| compound | space group | case | functional | remark | formation energy [eV] |
|---|---|---|---|---|---|
| HfWTi2O8 | #5 | neutral interstitial Hf (Hf_i), 36-site supercell, all Δμ = 0 relative to the elemental phases | r²SCAN | - | -0.20 |
| VMo2TaS8 | Imm2 | neutral S vacancy (site 3 of 4), 24-atom cell, from the pure elements | SevenNet-l3i5 (machine-learned potential) | doubtful: it includes the strain energy of another functional's geometry | 2.61 |
| MnAu7In2Sb2 | #139 | neutral Sb-on-In antisite (SbIn), 24-site supercell, all Δμ = 0 relative to the elemental phases | r²SCAN | not the ground state | 0.37 |
| Ti2IrGe2 | #128 | neutral Ir vacancy (VIr), 40-site supercell, all Δμ = 0 relative to the elemental phases | GGA-PBEsol | - | 2.18 |
| K2MgC2O6 | #166 | neutral Mg vacancy (VMg), 44-site supercell, all Δμ = 0 relative to the elemental phases | GGA-PBEsol | - | 7.80 |
| YSc4GaN6 | #10 | neutral N vacancy (VN) (site 3 of 4), 24-site supercell, all Δμ = 0 relative to the elemental phases | r²SCAN | - | 4.47 |
| Zr4Zn2In5 | #10 | neutral interstitial Zn (Zn_i), 33-site supercell, all Δμ = 0 relative to the elemental phases | LDA | doubtful: it includes the strain energy of another functional's geometry | 0.33 |
| Ag2CdGeS4 | #121 | neutral Cd vacancy (VCd), 32-site supercell, all Δμ = 0 relative to the elemental phases | HSE06 | doubtful: it includes the strain energy of another functional's geometry | 3.85 |
| K4PtP2 | #166 | neutral P vacancy (VP), 28-site supercell, all Δμ = 0 relative to the elemental phases | r²SCAN | - | 2.04 |
| Ba2SrAg6 | #162 | neutral C interstitial (C_i), 27-site supercell, all Δμ = 0 relative to the elemental phases | optB88-vdW | doubtful: it includes the strain energy of another functional's geometry | 3.29 |
| Y2RuIn3 | P63/mmc | neutral Ru interstitial, 36-atom cell, from the pure elements | r²SCAN | - | 2.03 |
| Sr2Au2Sb | #12 | neutral interstitial Au (Au_i), 30-site supercell, all Δμ = 0 relative to the elemental phases | LDA | doubtful: it includes the strain energy of another functional's geometry | 0.49 |
| Nb2VWC3 | #160 | neutral W-on-vanadium antisite (W_V), 28-site supercell, all Δμ = 0 relative to the elemental phases | GGA-PBEsol | - | 0.52 |
| La4BiTe7 | #115 | neutral Te vacancy (VTe) (site 4 of 5), 24-site supercell, all Δμ = 0 relative to the elemental phases | r²SCAN | - | 3.66 |
| SnSi5C3Ge3 | Pmm2 | neutral C vacancy (site 3 of 3), 48-atom cell, from the pure elements | r2SCAN+SOC | doubtful: it includes the strain energy of another functional's geometry | 1.06 |
| Zr6IrTe2 | #157 | neutral Ir-on-Te antisite (IrTe), 27-site supercell, all Δμ = 0 relative to the elemental phases | r2SCAN+rVV10 | doubtful: it includes the strain energy of another functional's geometry | 1.07 |
| HfIrRhSn | I-4m2 | neutral Ir vacancy, 32-atom cell, from the pure elements | SevenNet-l3i5 (machine-learned potential) | doubtful: it relaxed to a cell whose proportions differ from the given one's by over 8% | 1.06 |
| Hf2NbTi2C5 | R-3m | neutral Ti vacancy, 40-atom cell, from the pure elements | MS-B86bl | doubtful: it includes the strain energy of another functional's geometry | 8.20 |
| Sn3GeO8 | #8 | neutral interstitial Ge (Ge_i), 36-site supercell, all Δμ = 0 relative to the elemental phases | rVV10 | doubtful: it includes the strain energy of another functional's geometry | 0.09 |
| SrPt4ZnSb | #2 | neutral Pt vacancy (VPt) (site 3 of 4), 42-site supercell, all Δμ = 0 relative to the elemental phases | HSE06 | doubtful: it includes the strain energy of another functional's geometry | 2.42 |
| SrZnSbF | #129 | neutral Sr vacancy (VSr), 32-site supercell, all Δμ = 0 relative to the elemental phases | r²SCAN | doubtful | 3.90 |
| Nb14WRh | #65 | neutral Nb vacancy (VNb) (site 2 of 6), 32-site supercell, all Δμ = 0 relative to the elemental phases | r²SCAN | - | 3.04 |
| Sc2GeSe | #166 | neutral Se vacancy (VSe), 28-site supercell, all Δμ = 0 relative to the elemental phases | GGA-PBEsol | - | 4.36 |
| MgPt9Al2 | #123 | neutral Mg-on-Pt antisite (MgPt) (site 2 of 4), 48-site supercell, all Δμ = 0 relative to the elemental phases | GGA-PBEsol | - | -0.79 |